DFT results

polar orthorhombic (Pca21) HfO2 with Sc on 3.12% of the cation sites and Ta on 3.12% of the cation sites, stress-free, one quasi-random Hf30ScTaO64 cell, uniform polarization reversal through the tetragonal structure / r²SCAN (remark: not checked against measurements) / polarisation switching barrier: 90.9 meV per formula unit / energy difference between the reversed and initial states at fixed dopant positions: -0.3 meV per formula unit / Psp (half the switching charge along c): 52.1 μC cm⁻²
Ir(111) surface with a 1/4 ML (2×2) oxygen overlayer in fcc hollow sites, C atom (bonded to H and 2 C, and to Ir of the surface) of intact adsorbed acetylacetone (enol), θ = 0.98 nm⁻² / PBEsol ΔSCF on r2SCAN+rVV10 geometries (remark: not checked against measurements; a bond of the surface opens) / core-level C 1s binding-energy shift (relative to C bonded to H and 2 C in gaseous Hacac, after adding the adsorbate-free surface's work function): -0.95 eV
Ti-doped Pbcn Hf₀.₅Zr₀.₅O₂ (6.25 cat.% Ti), σ = 0, single SQS configuration, Hf₁₅Zr₁₅Ti₂O₆₄ / r2SCAN+rVV10 (remark: not checked against measurements) / E − E_Pca2_1: 64.0 meV per formula unit
[Mn(C₂O₄)(H₂O)₄] species in an aqueous medium, octahedral, sextet, ligand bound by 2 carboxyl O; ligand, in any protonation state: oxalate / B3LYP-D4/C-PCM with no outer waters / largest harmonic wavenumber: 3834 cm-1
the intermediate in the aqueous cleavage of the Si-O bond of Si(OSiH3)2F-OSiH3 (a cluster model of SiO2) by H2F3⁻, 3 further explicit waters, etchant at 1 mol/L, associative path; at this point: adduct / ωB97M-V/SMD//B3LYP-D4 / WBI of the Si–O bond to the leaving group: 0.65 / intrinsic atomic orbital partial charge on the central silicon atom: 1.93 e / leaving-oxygen IAO charge: -1.00 e
alpha-quartz silica [P3₂21, No. 154], Au at an interstitial site, N↑ − N↓ equivalent to 1 μB at q = +2 and 0 μB at q = +1 / HISS (remark: such values missed their lab check) / vertical emission energy for radiative electron capture at charge state +2: 6.42 eV / vertical absorption energy for exciting an electron from the defect at charge +1 to the conduction band: 8.81 eV / vertical photoluminescence energy for hole capture at charge +1: 0.17 eV / vertical photoionisation energy for hole release from charge state +2: 2.56 eV
Mo (110), bare, reaction Mo(NtBu)2(NMe2)2 → Mo(NtBu)(NMe2)2* + NtBu* (Mo(NtBu)2(NMe2)2 = bis(tert-butylimido)bis(dimethylamido)molybdenum) at a full inhibitor layer of (dimethylamino)trimethylsilane (bound by SiMe3(NMe2) → SiC5H14N* + ½ H2; 2.0 per nm²), less one molecule per cell,, surface cell area 1.54 nm², p = 10 Pa / transition-state theory on optB88-vdW//r2SCAN+rVV10 (remark: not checked against measurements; the inhibitors move aside, over an unknown barrier; the product can fall back, so it assumes a further step that takes 1 s; with estimated vibrations) / base-10 logarithm of the per-site net rate in s⁻¹ at 150 °C, assuming no competing reactions: 1.6 / base-10 logarithm of the per-site net rate in s⁻¹ at 250 °C, assuming no competing reactions: 1.3 / base-10 logarithm of the per-site net rate in s⁻¹ at 350 °C, assuming no competing reactions: 1.1
Ge(100)-2×1 with both atoms of every dimer capped by a single H, reaction Ge-H* + MoO2Cl2 → Ge-MoO2Cl* + HCl (ligand exchange on a hydrogen-ended surface), 1.28 nm² supercell / transition-state theory on rev-vdW-DF2//r2SCAN+rVV10 (remark: not checked against measurements) / base-10 logarithm of the rate constant (s⁻¹) at 300 °C, with the adsorbed state as the initial state: 4.2 / base-10 logarithm of the rate constant (s⁻¹) at 400 °C, with the adsorbed state as the initial state: 5.5
•N=Si2 center near the interface of Si₃N₄ on Si(001), 1.6 Å into the amorphous Si3N4 from interface 1, total charge 0, reaction: N-H + H′2 → N-H′ + HH′ / HSE (remark: one path at one site in one model; an end point may not be fully relaxed; more than one step, with one saddle converged; not checked against measurements) / ETS − EIS: 2.24 eV / reverse energy barrier: 2.24 eV
gaseous 1,3-dimethylimidazol-2-ylidene (IMe), C atom (bonded to 2 N), isolated-molecule calculation / r2SCAN on r2SCAN+rVV10 geometries / C Bader charge (ground state): 0.81 e / C Bader charge (core-hole state, incl. hole charge): 0.05 e
the gas-phase dissociative ionization e⁻ + RuCp(SiH3)(CO)2 → RuCp(CO)2 + SiH3⁺ + 2 e⁻ / r2SCAN-D4//ωB97X-D3(BJ) (remark: not checked against measurements) / thermodynamic threshold energy at 0 K: 11.30 eV
gas-phase dissociative ionization e⁻ + Ir(EtCp)(cod) → Ir(cod)⁺ + EtCp + 2 e⁻, cod: 1,5-cyclooctadiene / PBE0-D3(BJ)//ωB97X-D3(BJ) (remark: not checked against measurements) / thermodynamic threshold energy at 0 K: 10.76 eV
polar orthorhombic (Pca21) ZrO₂ with Ti on 6.25% of the cation sites, ε_biax = -1%, (001) film, one Zr₃₀Ti₂O₆₄ SQS, monodomain, axes: 1 long, 3 along P (P = 0 in fluorite) / GGA-PBEsol (remark: not checked against measurements) / effective thin-film piezoelectric coefficient d33,f (substrate-clamped, along the surface normal): -3.73 pm/V
aqueous conversion of [Ce(SO4)(H2O)7]⁺ (dodecahedral, doublet, ligand bound by 1 sulfuryl O) to [Ce(SO4)(H2O)8]⁺ (tricapped trigonal prismatic, doublet, ligand bound by 1 sulfuryl O), balanced by liquid water; ligand, in any protonation state: sulfate / ωB97M-V/SMD//B3LYP-D4 with no outer waters (remark: not checked against measurements) / change in standard Gibbs free energy at 25 °C: 2.8 kJ mol⁻¹
bare Cu(111), surface Cu atom (bonded to H and 9 Cu; 0.1 Å above the adsorbate-free surface's top heavy atom; one of 3 alike) beside the adsorbed product of the step aniline → NHPh* + H* (aniline dissociates at a bond to H), coverage 1.14 per nm² / r2SCAN+rVV10 (remark: the product may have lower forms) / Cu–H bond length: 1.73 Å / shortest Cu–Cu bond length: 2.47 Å / longest Cu–Cu bond length: 2.57 Å
cadmium telluride [F4̄3m, No. 216], coherent twin boundary on (111), rotation twin, p = 10×10²⁰ cm⁻³ / r²SCAN / dilatation normal to the fault plane: 0.014 Å